Computed values

| Compound | Symmetry | System | Functional | Result |
|---|---|---|---|---|
| α-Al2O3 | R-3c | Ge on Al's site next to Ge on Al's site, charge 0, atom: Ge with 6 O at 1.90 to 1.91 Å, part of the defect | r2SCAN meta-GGA | ground-state partial charge on germanium from Bader analysis 2.53 e |
| Mo3Al | Pm-3n | germanium replacing aluminum | r2SCAN meta-GGA | q_Bader(Ge) -0.67 e; magnetic moment on the Ge atom 0 μB; Ω_rel -0.4 Å3; d_min(Ge-Mo) 2.76 Å |
| diamond-cubic Ge | Fd-3m | Bi on Ge's site next to Sn on Ge's site, at the measured lattice, charge +1 | r2SCAN meta-GGA | average Bader charge of 3 Ge atoms 3.2 Å from the defect center -0.09 e; average Bader charge of 3 Ge atoms 3.4 Å from the defect center -0.01 e; average Bader charge of 2 Ge atoms 4.2 Å from the defect center 0.01 e; average Bader charge of 5 Ge atoms 4.3 Å from the defect center 0.01 e; average Bader charge of 3 Ge atoms 5.1 Å from the defect center 0.01 e; average Bader charge of 3 Ge atoms 5.2 Å from the defect center 0.01 e |